Li3Cu2O4 (space group C2/m, monoclinic); optB88-vdW; electronic density of states near the Fermi level (within about 0.4 eV): 0.371 states/eV per atom; largest local spin magnetic moment μ_spin: 0.000 Bohr magnetons
Si4C3Ge (space group Amm2, orthorhombic); MS2; electronic density of states near the Fermi level (within about 0.4 eV): 0.095 states/eV per atom
Si2CGe (space group R3m, rhombohedral), neutral carbon antisite on the germanium site (CGe), 28-site supercell; r2SCAN; electronic density of states near the Fermi level (within about 0.4 eV): 0.118 states/eV per atom
Na5Li (space group P-3m1); LAK; electronic density of states near the Fermi level (within about 0.4 eV): 0.435 states/eV per atom
BIn3Sb2As2 (space group Amm2, orthorhombic); PBEsol; electronic density of states near the Fermi level (within about 0.4 eV): 0.167 states/eV per atom
ordered Sn0.125Si0.375Ge0.5 (space group P3m1, trigonal), gallium dopant on a tin site (GaSn), 1-in-4 replacement; GFN1-xTB (tight binding); electronic density of states near the Fermi level (within about 0.4 eV): 0.130 states/eV per atom
CsSrGa4H4 (space group P2/m, monoclinic), neutral hydrogen vacancy (VH) (site 2 of 2), 40-site supercell; AM05; electronic density of states near the Fermi level (within about 0.4 eV): 0.169 states/eV per atom
Mn2IrPt (space group C2/m, monoclinic); PBEsol (remark: not the ground state); electronic density of states near the Fermi level (within about 0.4 eV): 1.129 states/eV per atom; spin polarisation near the Fermi level: 25.29 %; largest local spin magnetic moment μ_spin: 1.555 Bohr magnetons
ordered W0.75Mo0.25Si2 (space group P2/m, monoclinic), neutral tungsten vacancy (VW) (site 1 of 2), 24-site supercell; PBE; electronic density of states near the Fermi level (within about 0.4 eV): 0.115 states/eV per atom
TiNb2TaAl8 (space group Cm, monoclinic); PBEsol; electronic density of states near the Fermi level (within about 0.4 eV): 0.438 states/eV per atom; mixing enthalpy with respect to Cm Ti3TaAl8 and Cm Nb3TaAl8: -2.044 meV atom⁻¹
SrZn13 (space group Fm-3c, cubic), neutral zinc self-interstitial (Zn_i), 28-site supercell; PBE; electronic density of states near the Fermi level (within about 0.4 eV): 0.206 states/eV per atom
TiVSi4 (space group P2/c), neutral Ti vacancy, 24-atom cell; WC; electronic density of states near the Fermi level (within about 0.4 eV): 0.337 states/eV per atom